Computed values

Q: What does PBEsol ΔSCF on r2SCAN+rVV10 geometries give for a surface W atom (bonded to 10 W, and to Cl of the adsorbate; level with the adsorbate-free surface's top heavy atom; one of 6 alike) beside reacted Cl2 (split into 2 × Cl (on W)) on bare W(110) (coverage 0.88 per nm²) (remark: its lab check passed, but had no case like this; other products may be lower)?
A: The EB(W 4f7/2) (EF = 0, calibrated to one experimental line) is 31.27 eV and the XPS chemical shift of W 4f7/2 from the substrate component is -0.12 eV.